Computed values

With HISS, we obtain for Sn_Zn defect near the interface between amorphous Al$_{2}$O$_{3}$ and the amorphous InGaZn$_{4}$O$_{7}$ beneath it (0.3 Å into the a-InGaZn$_{4}$O$_{7}$ from interface 1) (remark: one site in one model; the glass itself may hold the carrier; the same calculation in HSE06 missed its lab check) a transition level above valence band of amorphous InGaZn4O7 (+2/0) of 3.16 eV.